{"formula": "NiAu2Sn4", "sg": "R-3m", "case": "on the lattice of PdAu2Sn4", "xc": "DFT-HSE06", "calculated bandgap energy [eV]": 0.00}
{"formula": "C6H8O4", "sg": "P1", "case": "at 4 GPa", "xc": "MN12-SX", "calculated bandgap energy [eV]": 4.60}
{"formula": "NaC9H7O7", "sg": "P-1", "case": "-1% [001] uniaxial strain", "xc": "DD-r2SCANH", "calculated bandgap energy [eV]": 6.18}
{"formula": "TiS2", "sg": "C2/m", "xc": "GFN1-xTB (tight binding)", "calculated bandgap energy [eV]": 0.72, "experiment": "TiS2 (C6, P-3m1): optical gap 0.7 eV (298 K, Ti1+xS2, x near 0)"}
{"formula": "CaAg2PbSSe3", "sg": "P1", "xc": "MS-PBEl", "calculated bandgap energy [eV]": 0.00}
{"formula": "SrCuCrS3", "sg": "P2_1/m", "case": "magnetic ordering: 90° spiral", "xc": "DFT (LDA)", "calculated bandgap energy [eV]": 0.30}
{"formula": "C6H3Br3", "sg": "C2/c", "xc": "HSE06+D3", "calculated bandgap energy [eV]": 4.36}
{"formula": "ordered AlGaS0.5Se2.5", "sg": "P-3m1", "xc": "HSE06+D3(BJ)", "remark": "doubtful", "calculated bandgap energy [eV]": 0.34}